RPBE ΔSCF on r2SCAN+rVV10 geometries predicts that a surface Rh atom (bonded to 9 Rh, and to Si of the adsorbate; 0.1 Å above the adsorbate-free surface's top heavy atom; one of 2 alike) beside reacted SiH2I2 (split into SiH (on Rh), H (on Rh) and 2 × I (on Rh)) on clean Rh(111) surface (adsorbed at a surface density of 1.01 × 10¹⁴ per cm²) (remark: its lab check passed, but had no case like this; other products may be lower) has a core-level Rh 3d5/2 binding energy (from the Fermi level, calibrated to one measured line) of 306.81 eV and a core-level Rh 3d5/2 binding-energy shift (relative to the substrate's own line) of -0.41 eV.